Calculated properties

We ran r2SCAN meta-GGA on CdLa₂O₂Se₂ [P4₂/nmc] and found that its magnetization M is 0.00 μ_B/atom.

When ScKTe₄ [P4/nbm] is calculated with r2SCAN meta-GGA, the magnetization M is 0.00 μ_B/atom.

We ran r²SCAN+U on AuMn₃O₆ [P2/m] and found that its magnetization M is 1.00 μ_B/atom.

When CoI6 [P42/n] is calculated with r²SCAN+U, the magnetization M is 0.00 μ_B/atom.

When TiCl₂F [P4₂/mmc] is calculated with r²SCAN+U (remark: the magnetic order is undecided), the magnetization M is 0.25 μ_B/atom.

We ran r²SCAN+U on Al₂Fe₂Bi₂O₉ [Pbam] and found that its magnetization M is 0.00 μ_B/atom.

We ran r2SCAN meta-GGA on HfTi2Cr3Ge3 [P21/c] and found that its magnetization M is 0.00 μ_B/atom.

When Be₃Cu₂S₄ [C2] is calculated with r2SCAN meta-GGA, the magnetization M is 0.00 μ_B/atom.

We ran GGA-PBE on Be₂FeP₂ [P-3m1] and found that its magnetization M is 0.00 μ_B/atom.

When Nb₆Zr₃Mg [P4/mmm] is calculated with r2SCAN meta-GGA, the magnetization M is 0.00 μ_B/atom.

When SbSBr [Pnma] is calculated with r²SCAN+rVV10, the magnetization M is 0.00 μ_B/atom.

When MgSe2 [Pnnm] is calculated with r²SCAN+rVV10, the magnetization M is 0.00 μ_B/atom.

When Ir₂BaB₂ [I4/mmm] is calculated with GGA-PBE, the magnetization M is 0.00 μ_B/atom.

We ran r2SCAN meta-GGA on Al₂Cu₃Pd₃ [Pn-3m] and found that its magnetization M is 0.00 μ_B/atom.

We ran r2SCAN meta-GGA on Li₃SbO₃ [R-3] and found that its magnetization M is 0.00 μ_B/atom.

When BaSb₂ [P2₁/m] is calculated with optB86b-vdW, the magnetization M is 0.00 μ_B/atom.

We ran r²SCAN+U+rVV10 on Mn7S2Cl10 [P-3m1] (remark: the magnetic order is undecided) and found that its magnetization M is 0.26 μ_B/atom.

When TaRbF₆ [P6₃/mmc] is calculated with r2SCAN meta-GGA, the magnetization M is 0.00 μ_B/atom.

When TcO₅S [Cmc2₁] is calculated with r2SCAN meta-GGA, the magnetization M is 0.00 μ_B/atom.

We ran r²SCAN+U on UPuCl8 [I-4] and found that its magnetization M is 0.60 μ_B/atom.

We ran GGA-PBE on CsCr2NS2 [Pmm2] and found that its magnetization M is 0.00 μ_B/atom.

We ran GGA-PBE on Ti5PdSb2 [I4/mcm] and found that its magnetization M is 0.00 μ_B/atom.

We ran r2SCAN meta-GGA on wolframite-type ScTaO4 [P2/c] and found that its magnetization M is 0.00 μ_B/atom.

When Ga₃Fe [P4₂/mnm] is calculated with GGA-PBE, the magnetization M is 0.00 μ_B/atom.

We ran GGA-PBE on CsCaGeSe3 [Cm] and found that its magnetization M is 0.00 μ_B/atom.

We ran r²SCAN+U on BaFe₂P₂O₈ [R-3] and found that its magnetization M is 0.00 μ_B/atom.

When 2H-AlAuO₂ [P6₃/mmc] is calculated with r²SCANh, the magnetization M is 0.00 μ_B/atom.

We ran r²SCAN+rVV10 on TaOF₃ [Immm] and found that its magnetization M is 0.00 μ_B/atom.

When TlScAlF7 [P21] is calculated with r²SCAN+rVV10, the magnetization M is 0.00 μ_B/atom.

We ran PBE+U on Cu2Mn3O8 [C2/m] and found that its magnetization M is 0.54 μ_B/atom.

When Mn₂CsF₆ [Imma] is calculated with r²SCAN+U, the magnetization M is 1.00 μ_B/atom.

We ran GGA-PBE on Y₂K₂H₅ [R-3m] and found that its magnetization M is 0.00 μ_B/atom.